When rhodium substituting for silicon in 4H-SiC (4H polytype, charge -1, spin 1, on the hexagonal site of Si, about Cs symmetry, nucleus: C with 4 Si at 1.88 to 1.90 Å, 4.76 Å from the atom with the most spin) is calculated with DFT-HSE06 (remark: the ground state is unsure), the smallest-magnitude principal value of the ¹³C hyperfine tensor is 7.85 MHz, the ¹³C hyperfine tensor eigenvalue with the second-largest absolute value is 7.93 MHz, the largest-magnitude principal component of the carbon-13 HFC tensor is 10.8 MHz and the core-polarization contribution to the ¹³C isotropic hyperfine coupling constant is -0.79 MHz.